{"compound": "reaction Ru(C2H5)Cp(CO)2* → Ru(C2H5)(CO)2* + (Cp)* on Ru(0001) precovered with 1.3 (Cp) per nm²", "system": "1.59 nm² cell", "method": "harmonic transition-state theory on RPBE//rev-vdW-DF2", "remark": "no saddle, and the path may rise further; may be too fast, as any rise to the separated fragments isn't counted", "log10(k_f/s⁻¹) at 200 °C": 5.7, "log10(k_f/s⁻¹) at 300 °C": 7.0, "log10(k_f/s⁻¹) at 400 °C": 7.8, "common logarithm of the reaction probability per surface collision from the gas phase at 300 °C, layer blocking not included": -10.4}
{"compound": "elementary step CH3CH2I* → C2H5* + I* on Mo(110) precovered with 2.3 cyclopentadienyl groups per nm²", "system": "1.75 nm² cell", "method": "harmonic transition-state theory on optB88-vdW//rev-vdW-DF2", "remark": "the same calculation in rev-vdW-DF2 missed its lab check on clean surfaces' barriers", "log10(k_f/s⁻¹) at 200 °C": 10.4, "log10(k_f/s⁻¹) at 300 °C": 10.9, "log10(k_f/s⁻¹) at 400 °C": 11.2, "log10 k_b (s⁻¹ per site, unit coverages) at 300 °C": -6.5}
{"compound": "the reaction NH2* → NH* + H* on Rh(100)", "method": "harmonic transition-state theory on r²SCAN+rVV10//rev-vdW-DF2", "remark": "the same calculation in rev-vdW-DF2 missed its lab check on barriers", "log10(k_f/s⁻¹) at 200 °C": 3.1, "log10(k_f/s⁻¹) at 300 °C": 4.9, "log10(k_f/s⁻¹) at 400 °C": 6.1, "log10 k_b (s⁻¹ per site, unit coverages) at 300 °C": 1.1}
{"compound": "reaction TiCpCl3* + H* → TiCl3* + CpH* on Si/Ti-terminated Ti5Si3(0001)", "method": "harmonic transition-state theory on rev-vdW-DF2", "remark": "this method missed its lab check on barriers; the program warned about an electronic state; a much lower path may exist; DFT didn't follow the whole path", "log10 of the forward rate constant in site⁻¹ s⁻¹ at 200 °C and unit coverages": -14.2, "log10 of the forward rate constant in site⁻¹ s⁻¹ at 300 °C and unit coverages": -9.4, "log10 of the forward rate constant in site⁻¹ s⁻¹ at 400 °C and unit coverages": -6.0, "log10 k_b (s⁻¹ per site, unit coverages) at 300 °C": -13.8}
{"compound": "reaction Al(dmap)I2* → AlI2* + dmap* on Al/Cu-terminated η2-CuAl(001) (axes b < c < a)", "system": "dmap: 1-dimethylamino-2-propoxide", "method": "harmonic transition-state theory on RPBE//rev-vdW-DF2", "log10(k_f/s⁻¹) at 200 °C": 6.1, "log10(k_f/s⁻¹) at 300 °C": 7.4, "log10(k_f/s⁻¹) at 400 °C": 8.3, "log10 k_b (s⁻¹ per site, unit coverages) at 300 °C": 9.0, "log10 of the fraction of gas-phase collisions with the surface that lead to reaction at 300 °C": -6.0}
{"compound": "SiH3Cl* → SiH3* + Cl* on the Si-terminated NbSi2(10-12) surface with 7.8 CH3O/nm² preadsorbed", "system": "1.53 nm² cell", "method": "harmonic transition-state theory on rev-vdW-DF2", "remark": "this method missed its lab check on clean surfaces' barriers; the surface itself rearranges; an adsorbed state may be short-lived; it may split as it lands; the saddle has no imaginary mode on a rigid slab; the layer rearranges into a higher form than its reference, and a lower one may exist; the barrier may be too low, as DFT didn't follow the whole path", "log10(k_f/s⁻¹) at 200 °C": -8.9, "log10(k_f/s⁻¹) at 300 °C": -5.7, "log10(k_f/s⁻¹) at 400 °C": -3.4}
{"compound": "the reaction Ni(tmeda)Cl2* → Ni(tmeda)Cl* + Cl* on Ni/Si-terminated NiSi(010) (axes b < a < c)", "system": "tmeda: tetramethylethylenediamine", "method": "harmonic transition-state theory on rev-vdW-DF2", "remark": "this method missed its lab check on barriers; the barrier may be too low, as DFT didn't follow the whole path; it probably has a faster way to split", "log10(k_f/s⁻¹) at 200 °C": 10.9, "log10(k_f/s⁻¹) at 300 °C": 11.2, "log10(k_f/s⁻¹) at 400 °C": 11.4, "log10 k_b (s⁻¹ per site, unit coverages) at 300 °C": 4.4, "log10 of the fraction of gas-phase collisions with the surface that lead to reaction at 300 °C": 0.0}
{"compound": "NiAl(100) surface reaction Al(CH2CHCH2)(N(CH3)2) → Al(CH2CHCH2) + N(CH3)2 (Al termination, all species adsorbed)", "method": "harmonic transition-state theory on r²SCAN+rVV10//rev-vdW-DF2", "remark": "the same calculation in rev-vdW-DF2 missed its lab check on barriers", "log10(k_f/s⁻¹) at 200 °C": 2.7, "log10(k_f/s⁻¹) at 300 °C": 4.5, "log10(k_f/s⁻¹) at 400 °C": 5.7, "log10 k_b (s⁻¹ per site, unit coverages) at 300 °C": 3.8}
{"compound": "H* transfer to an acac ligand of Pt(acac)2* giving Pt(acac)* + Hacac* on Pt(111)", "system": "Hacac: acetylacetone (enol), acac: acetylacetonate", "method": "harmonic transition-state theory on optB88-vdW//rev-vdW-DF2", "remark": "the same calculation in rev-vdW-DF2 missed its lab check on barriers; the saddle is only one stage's, and another may be higher; DFT didn't follow the whole path", "log10 of the forward rate constant in site⁻¹ s⁻¹ at 200 °C and unit coverages": -2.1, "log10 of the forward rate constant in site⁻¹ s⁻¹ at 300 °C and unit coverages": 0.4, "log10 of the forward rate constant in site⁻¹ s⁻¹ at 400 °C and unit coverages": 2.2, "log10 k_b (s⁻¹ per site, unit coverages) at 300 °C": 2.3}
{"compound": "reaction Ru(CH3C(O)CHC(CH2)O)(acac)(CO)2* → Ru(acac)(CO)2* + CH3C(O)CHC(CH2)O* on Al/Ru-terminated RuAl(110)", "system": "acac: acetylacetonate", "method": "harmonic transition-state theory on r²SCAN+rVV10//rev-vdW-DF2", "remark": "the same calculation in rev-vdW-DF2 missed its lab check on barriers; the barrier may be far too high, as the path may not begin at the reactant's lowest pose; the slab's lower magnetic state isn't used", "log10(k_f/s⁻¹) at 200 °C": 7.1, "log10(k_f/s⁻¹) at 300 °C": 8.5, "log10(k_f/s⁻¹) at 400 °C": 9.4, "log10 k_b (s⁻¹ per site, unit coverages) at 300 °C": 4.0}
{"compound": "dissociation of adsorbed Al(CH2CHCH2)Cl2 into adsorbed AlCl2 and CH2CHCH2 on the Al-terminated Ni2Al3(10-11) surface", "method": "harmonic transition-state theory on rev-vdW-DF2", "remark": "this method missed its lab check on barriers", "log10(k_f/s⁻¹) at 200 °C": 8.1, "log10(k_f/s⁻¹) at 300 °C": 9.0, "log10(k_f/s⁻¹) at 400 °C": 9.6, "log10 k_b (s⁻¹ per site, unit coverages) at 300 °C": 6.3, "log10 of the fraction of gas-phase collisions with the surface that lead to reaction at 300 °C": 0.0}
{"compound": "elementary step SiBrI2* + * → SiI2* + Br* on Mo5Si3(110) with Si termination", "method": "harmonic transition-state theory on rev-vdW-DF2", "remark": "this method missed its lab check on barriers; further bonds break past the saddle", "log10(k_f/s⁻¹) at 200 °C": 11.6, "log10(k_f/s⁻¹) at 300 °C": 11.8, "log10(k_f/s⁻¹) at 400 °C": 12.0, "log10 k_b (s⁻¹ per site, unit coverages) at 300 °C": 5.1}
{"compound": "dissociation of adsorbed HBr into adsorbed Br and H on the Al-terminated (110) surface of D0₂₃-type ZrAl3", "method": "harmonic transition-state theory on rev-vdW-DF2", "remark": "this method missed its lab check on barriers", "log10(k_f/s⁻¹) at 200 °C": 12.3, "log10(k_f/s⁻¹) at 300 °C": 12.3, "log10(k_f/s⁻¹) at 400 °C": 12.3, "log10 k_b (s⁻¹ per site, unit coverages) at 300 °C": -3.4, "log10 of the fraction of gas-phase collisions with the surface that lead to reaction at 300 °C": -0.1}
{"compound": "the reaction Ti(N(CH3)2)2Cl2* + SiI3* → Ti(N(CH3)2)2Cl* + SiClI3* on Si/Ti-terminated C54-TiSi2(131) (axes a < b < c)", "method": "harmonic transition-state theory on RPBE//rev-vdW-DF2", "remark": "close to its periodic image, so may depend on the cell's size; the barrier may be far too high, as the top wasn't joined to the reactant; no saddle, as the path falls straight to the products; a reactant or product has no intact minimum", "log10 of the forward rate constant in site⁻¹ s⁻¹ at 200 °C and unit coverages": -2.0, "log10 of the forward rate constant in site⁻¹ s⁻¹ at 300 °C and unit coverages": 0.7, "log10 of the forward rate constant in site⁻¹ s⁻¹ at 400 °C and unit coverages": 2.6}
{"compound": "Al(C2H5)2Cl* → Al(C2H5)2* + Cl* on Al/Cu-terminated θ-CuAl2(101)", "method": "harmonic transition-state theory on RPBE//rev-vdW-DF2", "log10(k_f/s⁻¹) at 200 °C": 11.4, "log10(k_f/s⁻¹) at 300 °C": 11.6, "log10(k_f/s⁻¹) at 400 °C": 11.8, "log10 k_b (s⁻¹ per site, unit coverages) at 300 °C": 11.6, "log10 of the fraction of gas-phase collisions with the surface that lead to reaction at 300 °C": -2.6}
{"compound": "elementary step SiH2Cl2* → SiH2Cl* + Cl* on the Cl-precovered (9.2 per nm²) Si-terminated TaSi2(10-12) surface", "system": "1.53 nm² cell", "method": "harmonic transition-state theory on optB88-vdW//rev-vdW-DF2", "remark": "the same calculation in rev-vdW-DF2 missed its lab check on clean surfaces' barriers; the surface itself rearranges; the layer rearranges into a lower form than its reference; it may split as it lands; the layer has a lower arrangement that the search missed; counts from the reactant's rearranged layer; the top may be too high, as its layer is in a higher form than the reactant's; may include a further rebuilding of the surface; the layer is metastable; only an estimate, as no saddle converged", "log10(k_f/s⁻¹) at 200 °C": -21.8, "log10(k_f/s⁻¹) at 300 °C": -16.2, "log10(k_f/s⁻¹) at 400 °C": -12.3}
{"compound": "reaction Ir(MeCp)(chd)* → Ir(chd)* + (MeCp)* on Ir(211) precovered with 1.6 (MeCp) per nm²", "system": "1.82 nm² cell, chd: 1,3-cyclohexadiene", "method": "harmonic transition-state theory on RPBE//rev-vdW-DF2", "remark": "an adsorbate's ring lies on the surface, and has nearly left its metal; may be too fast, as any rise to the separated fragments isn't counted; the reactant is unbound in this method, so this means little", "log10(k_f/s⁻¹) at 200 °C": 13.0, "log10(k_f/s⁻¹) at 300 °C": 13.1, "log10(k_f/s⁻¹) at 400 °C": 13.1}
{"compound": "decomposition of chemisorbed or physisorbed Hf(NH3)F3 to surface-bound Hf(NH3)F2 and F on Hf/N-terminated HfN(100)", "method": "harmonic transition-state theory on rev-vdW-DF2", "remark": "this method missed its lab check on barriers", "log10(k_f/s⁻¹) at 200 °C": 4.0, "log10(k_f/s⁻¹) at 300 °C": 5.4, "log10(k_f/s⁻¹) at 400 °C": 6.4, "log10 k_b (s⁻¹ per site, unit coverages) at 300 °C": 5.1}
{"compound": "the reaction SiCl2CH2CHCH2* → CH2CHCH2* + SiCl2* on Co/Si-terminated CoSi2(110)", "method": "harmonic transition-state theory on RPBE//rev-vdW-DF2", "log10(k_f/s⁻¹) at 200 °C": 1.3, "log10(k_f/s⁻¹) at 300 °C": 3.3, "log10(k_f/s⁻¹) at 400 °C": 4.7, "log10 k_b (s⁻¹ per site, unit coverages) at 300 °C": 6.5}
{"compound": "reaction AlH(CH3)2* → AlH(CH3)* + CH3* on Al-terminated γ-TiAl(110) precovered with 3.7 CH3CH(CH3)O per nm²", "system": "1.37 nm² cell", "method": "harmonic transition-state theory on rev-vdW-DF2", "remark": "this method missed its lab check on clean surfaces' barriers; an adsorbed state may be short-lived; the layer rearranges into a higher form than its reference, and a lower one may exist; the search may have missed a lower arrangement of the layer; the barrier may be far too high, as the top wasn't joined to the reactant; no saddle, as the path falls straight to the products; further bonds break past the saddle", "log10(k_f/s⁻¹) at 200 °C": 4.4, "log10(k_f/s⁻¹) at 300 °C": 5.8, "log10(k_f/s⁻¹) at 400 °C": 6.8}
{"compound": "reaction SiH3CH3* → CH3* + SiH3* on Si-terminated IrSi(011) (axes b < a < c) precovered with 4.4 PF3 per nm²", "system": "1.57 nm² cell", "method": "harmonic transition-state theory on r²SCAN+rVV10//rev-vdW-DF2", "remark": "the same calculation in rev-vdW-DF2 missed its lab check on clean surfaces' barriers", "log10(k_f/s⁻¹) at 200 °C": -7.1, "log10(k_f/s⁻¹) at 300 °C": -4.1, "log10(k_f/s⁻¹) at 400 °C": -2.0, "common logarithm of the reaction probability per surface collision from the gas phase at 300 °C, layer blocking not included": -16.8}
{"compound": "the reaction SiH2(CH3)2* → SiH(CH3)2* + H* on Co(0001)", "method": "harmonic transition-state theory on r²SCAN+rVV10//rev-vdW-DF2", "remark": "the same calculation in rev-vdW-DF2 missed its lab check on barriers; it probably has a faster way to split; no saddle was found on the path; further bonds break past the saddle", "log10(k_f/s⁻¹) at 200 °C": 12.9, "log10(k_f/s⁻¹) at 300 °C": 13.0, "log10(k_f/s⁻¹) at 400 °C": 13.1, "log10 k_b (s⁻¹ per site, unit coverages) at 300 °C": -1.7, "log10 of the fraction of gas-phase collisions with the surface that lead to reaction at 300 °C": 0.0}
{"compound": "dissociation step Mo(C6H6)2(NH3)(ad) → Mo(C6H6)(NH3)(ad) + C6H6(ad) on β-Mo2N(001) with mixed Mo/N termination", "method": "harmonic transition-state theory on rev-vdW-DF2", "remark": "this method missed its lab check on barriers; an adsorbate's ring lies on the surface, and has nearly left its metal", "log10(k_f/s⁻¹) at 200 °C": 6.5, "log10(k_f/s⁻¹) at 300 °C": 7.8, "log10(k_f/s⁻¹) at 400 °C": 8.7}
{"compound": "reaction TaCp(CO)3* → TaCp(CO)2* + CO* on N-terminated ε-TaN(10-11)", "method": "harmonic transition-state theory on r²SCAN+rVV10//rev-vdW-DF2", "remark": "the same calculation in rev-vdW-DF2 missed its lab check on barriers; the saddle has no imaginary mode on a rigid slab; an earlier saddle may be higher", "log10(k_f/s⁻¹) at 200 °C": 8.9, "log10(k_f/s⁻¹) at 300 °C": 9.6, "log10(k_f/s⁻¹) at 400 °C": 10.2}